Within PET-OMat-S (machine-learned potential), substitutional P on the As site in a sheet of Ni5AsTe2 (1 in 4) is found to have a substitution energy of -0.66 eV.

Within PBEsol, substitutional vanadium on the Ti site (site 3 of 3) in PbTi3O7 [P21/m] (1 in 12) is found to have a substitution energy of 2.32 eV.